First-principles data

MACE-MPA-0 (machine-learned potential) predicts that Ge3Si11 in R3m has a formation energy of 0.01 eV/atom.
DFT (LDA) predicts that NiTi3Ta2 in R-3m (remark: doubtful: it includes the strain energy of another functional's geometry) has a formation energy of -0.07 eV/atom.
DFT-HSE06 gives ZrHfS2Te2 in P-3m1 (remark: doubtful: it includes the strain energy of another functional's geometry) a formation energy of -1.33 eV/atom.
vdW-DF3-opt1 predicts that Ca2La2Zn in Cmcm has a formation energy of -0.07 eV/atom.
DFT-r2SCAN gives MgPt2Al in I4/mmm a formation energy of -0.99 eV/atom.
TPSS predicts that KRbO in R-3m has a formation energy of -0.96 eV/atom.
mBEEF predicts that InZrSc2 in P4/mmm has a formation energy of -0.31 eV/atom.
MACE-MPA-0 (machine-learned potential) gives AlAgS2 in P42/m a formation energy of -0.71 eV/atom.
DFT-r2SCAN predicts that InCaSe2 in P4/mmm has a formation energy of -1.42 eV/atom.
AM05 gives A15 GaV3 a formation energy of -0.22 eV/atom.
mBEEF predicts that TiPb2SiO6 in P4/mmm has a formation energy of -2.19 eV/atom.
MS2 predicts that IrPdO4 in Cmmm (remark: doubtful: it includes the strain energy of another functional's geometry) has a formation energy of -0.72 eV/atom.
r2SCAN+D3(BJ)-ATM predicts that Al5P3Sb2 in Imm2 (remark: doubtful: it includes the strain energy of another functional's geometry) has a formation energy of -0.48 eV/atom.
r2SCAN+SOC predicts that InSc4GeC2 in P-6m2 has a formation energy of -0.76 eV/atom.
r2SCAN+D3(BJ) predicts that CdNS3 in R-3 has a formation energy of 0.06 eV/atom.
DFT-r2SCAN predicts that LaPt2Al2 in P4/mmm has a formation energy of -1.12 eV/atom.
DFT-r2SCAN predicts that K2PoI6 in I4/m has a formation energy of -1.07 eV/atom.
LAK predicts that Ir3Ti2Mg in P4/mmm (remark: doubtful: it includes the strain energy of another functional's geometry) has a formation energy of -0.93 eV/atom.
DFT (LDA) gives BaHfP2 in R-3m a formation energy of -1.17 eV/atom.
rev-vdW-DF2 gives Sr2PdPtBi2 in Pc (remark: doubtful: it includes the strain energy of another functional's geometry) a formation energy of -0.63 eV/atom.
PET-MAD-S 1.6 (machine-learned potential) predicts that V2ScN3 in Immm has a formation energy of -1.50 eV/atom.
SOGGA predicts that Au8TiTa in Cmmm has a formation energy of -0.14 eV/atom.
WC gives GaLuO3 in R-3c a formation energy of -2.66 eV/atom.
DFT-r2SCAN gives KIrF6 in R-3m a formation energy of -2.13 eV/atom.
DFT (LDA) gives BeLiP in R-3m a formation energy of -0.57 eV/atom.
DFT-HSE06 gives TaHfWC3 in Imm2 a formation energy of -0.54 eV/atom.
DFT (LDA) predicts that Au4Zn3Ca in P4/mmm (remark: doubtful: it includes the strain energy of another functional's geometry) has a formation energy of -0.32 eV/atom.
DFT-HSE06 gives AlPt2Nb in P4/mmm a formation energy of -0.97 eV/atom.
DFT-r2SCAN gives ZnCaSi in C2/m a formation energy of -0.44 eV/atom.
DFT-HSE06 predicts that Sr2Mg2ZnAg3Si4 in Cm (remark: doubtful: it includes the strain energy of another functional's geometry) has a formation energy of -0.18 eV/atom.
PET-MAD-S 1.6 (machine-learned potential) predicts that IrCsS2 in R-3m has a formation energy of -0.82 eV/atom.
DFT (LDA) gives InPt2Mg3 in P4/mmm a formation energy of -0.64 eV/atom.